Calculations on a neutral Ti vacancy (site 2 of 2) in Ti3CrC4 in R-3m (32-atom cell) with DFT-PBEsol yield an electronic density of states near the Fermi level (within about 0.4 eV) of 0.451 states/eV per atom, a spin polarisation of the electronic states near the Fermi level of 11.57 %, a total spin magnetic moment of the cell of 2.249 μB and a maximum spin magnetic moment on a single atom of 0.524 μB.
Calculations on Sc4IrBi2 in C2/c with DFT-r2SCAN yield an electronic density of states near the Fermi level (within about 0.4 eV) of 0.646 states/eV per atom.